First-principles data

| compound | symmetry | case | functional | result |
|---|---|---|---|---|
| tetragonal Co2Pt3Ni | P4/mmm | Fe_{Co} (site 1 of 3), 12.5% Fe doping | PBEsol+DMFT | maximum long-time d-shell magnetic moment in the paramagnetic phase 2.783 μ_B; maximum short-time (τ = 0) d-shell moment 2.970 μ_B |
| (0 0 1) cubic MgV4S8 surface | F-43m | 4.9 Å thick | PBEsol+DMFT | maximum long-time d-shell magnetic moment in the paramagnetic phase 1.207 μ_B; maximum short-time (τ = 0) d-shell moment 2.033 μ_B; mass enhancement m*/m 2.485 |